Computed values

## γ-Y₂Si₂O₇, indium replacing silicon (In_Si), 1 out of 8
r2SCAN+D3(BJ) results
total magnetization of the cell: 1 Bohr magnetons
largest atomic spin magnetic moment: 0.209 Bohr magnetons